DFT results

DFT-HSE06 predicts that W2GaC (space group P63/mmc) (at 3 GPa) has a softest optical mode frequency at q = 0 (negative if unstable) of 60.85 cm-1. DFT-PBEsol predicts that hcp Ni (space group P63/mmc) has a softest optical mode frequency at q = 0 (negative if unstable) of 143.0 cm-1. DFT-r2SCAN predicts that GaAlPN (space group P3m1, No. 156) has a softest optical mode frequency at q = 0 (negative if unstable) of 118.6 cm-1. MACE-MPA-0+D3(BJ) (machine-learned potential) predicts that CaLa2TiO6 (space group C2/m, No. 12) has a softest optical mode frequency at q = 0 (negative if unstable) of 30.43 cm-1. r2SCAN+D3(BJ) predicts that BeO (space group P42/mnm) (+4.5% biaxial strain in the (110) plane) has a softest optical mode frequency at q = 0 (negative if unstable) of 200.3 cm-1, a mean electronic dielectric constant ε∞ of 2.905 and a mean long-wavelength refractive index of 1.704. Experiment gives unstrained BeO (P63mc) an electronic permittivity of 2.93 (infrared Lorentz oscillator parameter). Experiment gives unstrained BeO (hexagonal, P63mc) a refractive index of 1.72 (at 589 nm). DFT-HSE06 predicts that TaRh2 (space group Cmcm, No. 63) has a softest optical mode frequency at q = 0 (negative if unstable) of 88.55 cm-1. DFT-r2SCAN predicts that BaSrAg2P2 (space group P-3m1) has a softest optical mode frequency at q = 0 (negative if unstable) of 75.38 cm-1. DFT (LDA) gives BaPb2N2 (space group P-3m1) a softest optical mode frequency at q = 0 (negative if unstable) of 47.34 cm-1. DFT-HSE06 gives K2ZnSe2 (space group Ibam, No. 72) a softest optical mode frequency at q = 0 (negative if unstable) of 63.80 cm-1. DFT-r2SCAN predicts that Mg2SiO4 (dimagnesium silicate) (space group Fddd, No. 70) has a softest optical mode frequency at q = 0 (negative if unstable) of 68.87 cm-1. BEEF-vdW gives Cs2AgCl7 (space group I4/mmm) a softest optical mode frequency at q = 0 (negative if unstable) of 30.58 cm-1. PET-OMAD-S (machine-learned potential) gives Mg2Cd3ZnSe6 (space group C222, No. 21) a softest optical mode frequency at q = 0 (negative if unstable) of 42.42 cm-1, an orientation-averaged phonon thermal conductivity at 300 K of 4.517 W/m·K and a direction-averaged lattice contribution to the thermal conductivity at 300 K with every element isotopically pure of 4.603 W/m·K.